Simulation summary

With DFT (r2SCAN), we obtain for a Ga atom (neighbours O at 1.80, 1.83 and 1.85 Å; H at 1.69 Å; nearest metal Ga at 3.11 Å; 1.69 Å from the defect) at an O vacancy holding one H (charge +1; as H on metal; the missing O was bonded to 2 In and 2 Ga; nearest metals Ga at 2.0 Å, In at 2.1 Å, Ga at 2.3 Å, In at 2.7 Å and Ga at 3.3 Å) in a-InGaO (In:Ga = 3:1) (remark: such values missed their lab check; a learned potential made the glass; the sign means little, as η is near 1) a ⁷¹Ga quadrupolar coupling constant C_Q of -18.3 MHz and a quadrupolar asymmetry of 0.93.
Calculations on a Ga atom (with a share of the trapped electrons; neighbours O at 1.90, 1.95 and 2.03 Å; nearest metal Zn at 2.57 Å; 1.79 Å from the defect) at an O vacancy holding one H (charge -1; as H on metal; the missing O was bonded to 2 Ga and 1 Zn; nearest metals Zn at 1.6 Å, Ga at 1.8 Å, Ga at 1.9 Å, Zn at 3.2 Å and In at 3.3 Å) in amorphous-phase InGaZnO4 with LAK on r2SCAN geometries (remark: such values missed their lab check; a learned potential made the glass; it may ionize in a larger cell; metals trap two of the electrons, and in HSE06 such forms are almost never as stable as charge +1) yield a ⁷¹Ga quadrupolar coupling constant C_Q of -29.2 MHz and a quadrupolar asymmetry of 0.49.
With LAK on r2SCAN geometries, we obtain for a Ga atom (bonded to 5 O; 2.83 Å from the defect) at interstitial H (charge -1; as a hydroxyl; nearest metals Ga at 2.6 Å, Ga at 2.6 Å, Ga at 2.7 Å, Ga at 2.8 Å and Ga at 2.8 Å) in a-InGaO (In:Ga = 1:5) (remark: such values missed their lab check; a learned potential made the glass; metals trap two of the electrons, and in HSE06 such forms are almost never as stable as charge +1; includes a lasting rearrangement of the glass) a ⁷¹Ga quadrupolar coupling constant C_Q of 9.8 MHz.
With r2SCAN with semicore states, we obtain for a Ga atom (bonded to 4 O at 1.80 to 1.90 Å) in a-GaZnO (Ga:Zn = 2:1) (defect-free quenched configuration #2) (remark: such values missed their lab check; a learned potential made the glass) a ⁷¹Ga quadrupolar coupling constant C_Q of -17.5 MHz.
Calculations on a Ga atom (bonded to 4 O; 3.54 Å from the defect) at an O vacancy holding one H (charge +1; as H on metal; the missing O was bonded to 3 Ga; nearest metals Ga at 1.7 Å, Ga at 2.7 Å, Zn at 3.2 Å, Ga at 3.3 Å and Zn at 3.5 Å) in a-InGaZnO (In:Ga:Zn = 1:2:1) with HSE06 on r2SCAN geometries (remark: such values missed their lab check; a learned potential made the glass) yield a ⁷¹Ga quadrupolar coupling constant C_Q of -22.8 MHz.
With r2SCAN with semicore states, we obtain for a Ga atom (bonded to 5 O at 1.87 to 2.11 Å) in a-InGaO (In:Ga = 1:2) (defect-free quenched configuration #1) (remark: such values missed their lab check; a learned potential made the glass) a ⁷¹Ga quadrupolar coupling constant C_Q of 15.0 MHz.
Calculations on a Ga atom (bonded to 5 O; 3.29 Å from the defect) at an O vacancy holding one H (charge +1; as H on metal; the missing O was bonded to 2 Ga and 2 Zn; nearest metals Ga at 1.9 Å, Zn at 2.0 Å, Zn at 2.3 Å, Ga at 2.4 Å and Ga at 3.2 Å) in a-GaZnO (Ga:Zn = 5:1) with DFT (r2SCAN) (remark: such values missed their lab check; a learned potential made the glass) yield a ⁷¹Ga quadrupolar coupling constant C_Q of -19.3 MHz and a quadrupolar asymmetry of 0.35.
With HSE06 on r2SCAN geometries, we obtain for a Ga atom (bonded to 5 O at 1.88 to 1.97 Å) in a-InGaZnO (In:Ga:Zn = 1:3:2) (defect-free quenched configuration #5) (remark: such values missed their lab check; a learned potential made the glass) a ⁷¹Ga quadrupolar coupling constant C_Q of 11.5 MHz.
With DFT (r2SCAN), we obtain for a Ga atom (bonded to 4 O at 1.81 to 1.86 Å) in a-InGaZnO (In:Ga:Zn = 1:4:1) (defect-free quenched configuration #2) (remark: such values missed their lab check; a learned potential made the glass) a ⁷¹Ga quadrupolar coupling constant C_Q of -10.1 MHz and a quadrupolar asymmetry of 0.30.
With HSE06 on r2SCAN geometries, we obtain for a Ga atom (bonded to 4 O; 3.88 Å from the defect) at an O vacancy (charge +2; the missing O was bonded to 1 Ga and 3 Zn; nearest metals Ga at 2.5 Å, Zn at 2.6 Å, Zn at 2.7 Å, Zn at 2.8 Å and Ga at 3.6 Å) in a-GaZnO (Ga:Zn = 1:1) (remark: such values missed their lab check; a learned potential made the glass; includes a lasting rearrangement of the glass) a ⁷¹Ga quadrupolar coupling constant C_Q of 19.8 MHz.
Calculations on a Ga atom (bonded to 4 O; 3.17 Å from the defect) at an O vacancy holding two H (charge +2; as one H on metal and a hydroxyl; the missing O was bonded to 2 Ga and 1 Zn; nearest metals Ga at 1.8 Å, Zn at 1.9 Å, Ga at 2.0 Å, Ga at 3.2 Å and Ga at 3.4 Å) in a-InGaZnO (In:Ga:Zn = 1:1:4) with LAK on r2SCAN geometries (remark: such values missed their lab check; a learned potential made the glass) yield a ⁷¹Ga quadrupolar coupling constant C_Q of -8.1 MHz.
With DFT (r2SCAN), we obtain for a Ga atom (bonded to 4 O; to 5 O without the defect; 2.24 Å from the defect) at an O vacancy (charge 0; the missing O was bonded to 4 Ga; nearest metals Ga at 1.4 Å, Ga at 2.0 Å, Ga at 2.1 Å, Ga at 2.2 Å and Ga at 3.4 Å) in amorphous-phase Ga2O3 (remark: such values missed their lab check; a learned potential made the glass) a ⁷¹Ga quadrupolar coupling constant C_Q of -17.3 MHz and a quadrupolar asymmetry of 0.67.
Calculations on a Ga atom (bonded to 5 O; 3.88 Å from the defect) at interstitial H (charge -1; as H on metal; nearest metals Zn at 1.7 Å, Zn at 1.7 Å, Zn at 2.6 Å, Ga at 2.6 Å and Zn at 3.4 Å) in amorphous Ga-Zn oxide (Ga:Zn = 1:2) with HSE06 on r2SCAN geometries (remark: such values missed their lab check; a learned potential made the glass; usually not the lowest form at this charge) yield a ⁷¹Ga quadrupolar coupling constant C_Q of 8.0 MHz.
Calculations on a Ga atom (with a share of the trapped electrons; neighbours O at 1.88, 1.93 and 1.97 Å; nearest metal Zn at 2.97 Å; 1.75 Å from the defect) at an O vacancy (charge 0; the missing O was bonded to 1 In, 1 Ga and 1 Zn; nearest metals Ga at 1.7 Å, In at 1.8 Å, Zn at 2.5 Å, Zn at 3.3 Å and Zn at 3.5 Å) in a-InGaZnO (In:Ga:Zn = 1:3:6) with HSE06 on r2SCAN geometries (remark: such values missed their lab check; a learned potential made the glass; the sign means little, as η is near 1) yield a ⁷¹Ga quadrupolar coupling constant C_Q of 16.9 MHz and a quadrupolar asymmetry of 0.92.
Calculations on a Ga atom (neighbours O at 1.81, 1.88 and 1.96 Å; H at 1.57 Å; nearest metal Zn at 2.79 Å; 1.57 Å from the defect) at an O vacancy holding two H (charge 0; as two H on metals; the missing O was bonded to 1 In, 1 Ga and 2 Zn; nearest metals In at 1.9 Å, Zn at 2.4 Å, Zn at 2.4 Å, Ga at 2.7 Å and Zn at 3.4 Å) in amorphous In-Ga-Zn oxide (In:Ga:Zn = 1:1:2) with HSE06 on r2SCAN geometries (remark: such values missed their lab check; a learned potential made the glass; includes a lasting rearrangement of the glass) yield a ⁷¹Ga quadrupolar coupling constant C_Q of 29.1 MHz and a quadrupolar asymmetry of 0.45.
With LAK on r2SCAN geometries, we obtain for a Ga atom (bonded to 4 O at 1.85 to 1.93 Å) in a-InGaZnO (In:Ga:Zn = 5:1:3) (defect-free quenched configuration #2) (remark: such values missed their lab check; a learned potential made the glass) a ⁷¹Ga quadrupolar coupling constant C_Q of -10.9 MHz.
Calculations on a Ga atom (bonded to 5 O; 2.44 Å from the defect) at an O vacancy holding two H (charge +2; as one H on metal and a hydroxyl; the missing O was bonded to 4 In; nearest metals In at 2.0 Å, In at 2.3 Å, In at 2.4 Å, In at 2.7 Å and In at 3.6 Å) in a-InGaZnO (In:Ga:Zn = 2:1:1) with LAK on r2SCAN geometries (remark: such values missed their lab check; a learned potential made the glass) yield a ⁷¹Ga quadrupolar coupling constant C_Q of 18.4 MHz.
With DFT (r2SCAN), we obtain for a Ga atom (bonded to 4 O; 2.93 Å from the defect) at an O vacancy holding two H (charge +2; as one H on metal and a hydroxyl; the missing O was bonded to 3 In and 1 Ga; nearest metals In at 2.1 Å, Ga at 2.1 Å, In at 2.4 Å, In at 2.6 Å and In at 3.3 Å) in a-InGaO (In:Ga = 2:1) (remark: such values missed their lab check; a learned potential made the glass) a ⁷¹Ga quadrupolar coupling constant C_Q of 17.1 MHz and a quadrupolar asymmetry of 0.63.
Calculations on a Ga atom (bonded to 4 O; 3.62 Å from the defect) at an O vacancy (charge +2; the missing O was bonded to 2 In, 1 Ga and 1 Zn; nearest metals Zn at 1.9 Å, In at 2.3 Å, In at 2.5 Å, Ga at 2.5 Å and Ga at 3.6 Å) in a-InGaZnO (In:Ga:Zn = 10:1:1) with LAK on r2SCAN geometries (remark: such values missed their lab check; a learned potential made the glass; the sign means little, as η is near 1) yield a ⁷¹Ga quadrupolar coupling constant C_Q of -15.0 MHz.
Calculations on a Ga atom (bonded to 4 O; 2.58 Å from the defect) at interstitial H (charge -1; as a hydroxyl; nearest metals Ga at 2.5 Å, Ga at 2.6 Å, Ga at 2.6 Å, In at 2.9 Å and In at 2.9 Å) in a-InGaZnO (In:Ga:Zn = 2:3:1) with DFT (r2SCAN) (remark: such values missed their lab check; a learned potential made the glass; it may ionize in a larger cell; metals trap two of the electrons, and in HSE06 such forms are almost never as stable as charge +1; the sign means little, as η is near 1) yield a ⁷¹Ga quadrupolar coupling constant C_Q of 13.2 MHz and a quadrupolar asymmetry of 0.98.